First-principles data

Task: estimate the PBEsol result for Co-site Cu (16-fold site) in HfCo5 in No. 216 (1 in every 20 substituted).
Answer: substitution energy E_sub 0.06 eV

Task: estimate the HSE06 result for O substituting for P in LaNiP in P63/mmc (1 in 12).
Answer: substitution energy E_sub 0.44 eV

Task: estimate the r2SCAN+SOC result for P-site Ge (site 4 of 8) in Ta3Nb5P8 in No. 8 (1 in every 16 substituted) (remark: doubtful: it includes the strain energy of another functional's geometry).
Answer: substitution energy E_sub 1.95 eV

Task: estimate the r²SCAN result for Au-site Cu in Ba2AuZn3 in No. 69 (1 in every 4 substituted).
Answer: substitution energy E_sub 1.51 eV

Q: What does r²SCAN give for Pb substituting for Si (site 2 of 2) in SiO2 in P-1 (1 in 12) (remark: doubtful: two programs disagree under PBEsol)?
A: The substitution energy E_sub is 8.10 eV.

Q: What does optB88-vdW give for K-site Rb in K2HfTaO6 in No. 225 (1 in every 8 substituted) (remark: doubtful: it includes the strain energy of another functional's geometry)?
A: The substitution energy E_sub is 0.29 eV.

Q: What does r2SCAN+rVV10+SOC give for Te-site I (site 5 of 7) in MgCd5HgTe7 in No. 1 (1 in every 14 substituted) (remark: doubtful: it includes the strain energy of another functional's geometry)?
A: The substitution energy E_sub is 0.69 eV.

Task: estimate the WC result for Nb-site Mn in rhombohedral perovskite potassium niobium oxide (1 in every 7 substituted) (remark: doubtful: it includes the strain energy of another functional's geometry).
Answer: substitution energy E_sub 6.34 eV

Q: What does PBEsol give for Nb-site Ta (site 1 of 2) in NbIr in No. 51 (1 in every 12 substituted)?
A: The substitution energy E_sub is -0.12 eV.

Q: What does r2SCAN+rVV10 give for Sb-site Hf in SnSb2Te4 in No. 166 (1 in every 8 substituted)?
A: The substitution energy E_sub is -1.48 eV.

Task: estimate the PBEsol result for As-site Ge (site 3 of 4) in InGa3As4 in No. 6 (1 in every 16 substituted).
Answer: substitution energy E_sub 1.06 eV

Q: What does r²SCAN give for Sc-site Ti (7-fold site) in Sc4Ir3 in No. 166 (1 in every 16 substituted)?
A: The substitution energy E_sub is 0.17 eV.

Task: estimate the r²SCAN result for O substituting for N (site 2 of 2) in Zr4InN3 in P63/mmc (1 in 18).
Answer: substitution energy E_sub -1.07 eV

Q: What does HSE06 give for Pd-site Ag in L12 PdCu3 in No. 221 (1 in every 8 substituted)?
A: The substitution energy E_sub is 0.71 eV.

Task: estimate the r²SCAN result for Ba-site Pb (9-fold site) in Ba4Hf3O10 in No. 139 (1 in every 8 substituted).
Answer: substitution energy E_sub 4.00 eV

Q: What does HSE06 give for Pb-site In (site 1 of 3) in SrPb3Ti4O12 in No. 38 (1 in every 6 substituted) (remark: doubtful: it includes the strain energy of another functional's geometry)?
A: The substitution energy E_sub is 0.85 eV.